DFT results

crystal, symmetry, case, functional, remark, result
Ge8Te7Se, "R3m, No. 160", "Ge monovacancy, 9b position, fractional coordinates 0.16, 0.84, 0.83, optimal growth conditions for forming the defect", r²SCAN+rVV10 with HSE06 band edges, -, energy of formation for net charge 0 with the electron chemical potential at the VBM 0.05 eV; energy of formation for net charge -1 with the electron chemical potential at the VBM 0.05 eV; energy of formation for net charge -2 with the electron chemical potential at the VBM 0.05 eV
Np2Be4AlSi3, P-4m2, -, DFT (r2SCAN), -, E_hull 4 meV/atom
WZnO3F2, "Cmcm, No. 63", "Cl at the O position, Wyck. 8f, x/a = 0, y/b = 0.16, z/c = 0.11", r²SCAN with HSE06 band edges, -, charge-state transition level (+1/0) under the CBM 1.09 eV; charge-state transition level (0/-1) under the CBM 0.02 eV
LaAg2F6, C2/m, -, DFT (r2SCAN), -, spin wave stiffness D 226 meV Å²; exchange stiffness constant 0.68 pJ/m
Os6Yb4O19, "I23, No. 197", osmium-189 Mössbauer spectra, DFT (r2SCAN), -, signed quadrupole coupling constant (QCC) of Os 15.29 mm/s; EFG V_zz (Os) 21.5 ×10²¹ V/m²; η_Q(Os) 0.81
PdSrBa3, "Pmn2_1, No. 31", -, r²SCAN+rVV10, -, EFG V_zz (Sr) -4.31 ×10²¹ V/m²; η_Q(Sr) 0.02; Sr quadrupolar coupling magnitude 31.8 MHz; highest NQR transition frequency for Sr 5.29 MHz; EFG V_zz (Pd) 1.15 ×10²¹ V/m²; η_Q(Pd) 0.35
CuPd6Rh, "P4/mmm, No. 123", -, r²SCAN with spin–orbit coupling, -, magnetic anisotropy constant K 1.00 MJ/m³; MAE 0.72 meV per magnetic atom; magnetic anisotropy field H_K 6.9 T; magnetic hardness parameter 3.10; upper bound on (BH)_max 26 kJ/m³
ZnAl2O4 (111) deposited on MgMoN2 (0001), -, -, r²SCAN+rVV10, -, work of interfacial separation 4.39 J/m2; dipole potential step across the interface 1.19 eV
Sn2S3, "P2_1/m, No. 11", hole-type charge carriers, HSE06 with spin–orbit coupling, -, peak τ-scaled power factor σS²/τ at 600 K 18 ×10¹⁰ W/(m K² s)
AgC2N3, "P3_121, No. 152", hole-type charge carriers, r²SCAN with spin–orbit coupling, -, 900 K Seebeck coefficient when doped to 1e+18 carriers per cubic centimeter 859 uV/K; 900 K Seebeck coefficient when doped to 1e+19 carriers per cubic centimeter 661 uV/K; 900 K Seebeck coefficient when doped to 1e+20 carriers per cubic centimeter 463 uV/K; 900 K Seebeck coefficient when doped to 1e+21 carriers per cubic centimeter 266 uV/K
MnY2O2Se2, "P-4m2, No. 115", -, r²SCAN with spin–orbit coupling, -, manganese orbital moment m_orb for S ∥ c 0.012 Bohr magnetons; orbital moment of Mn for a-axis magnetisation 0.016 Bohr magnetons
V2Ta Laves phase, "Fd-3m, No. 227", "neutral Ta monovacancy, tantalum-rich environment", DFT (r2SCAN), ends as V on Ta's site beside a vacancy of V, change in total magnetic moment 0.3 Bohr magnetons
BaAu2, P6/mmm, -, DFT (r2SCAN), -, Au quadrupolar coupling magnitude 353 MHz; highest NQR transition frequency for Au 176 MHz
SnAuNi, "Pnma, No. 62", -, DFT (r2SCAN), -, EFG V_zz (Au) -25.1 ×10²¹ V/m²; η_Q(Au) 0.76
Fe3Y2Si, "P6_3/mmc, No. 194", -, r²SCAN with spin–orbit coupling, -, iron orbital moment m_orb for S ∥ c 0.055 Bohr magnetons; orbital moment of Fe for a-axis magnetisation 0.047 Bohr magnetons
B (01-12) covered by Sb2TeSe2 (0001), -, -, r²SCAN+rVV10 with HSE06 band edges, this method missed its lab check, VBM of the film relative to the substrate 0.21 eV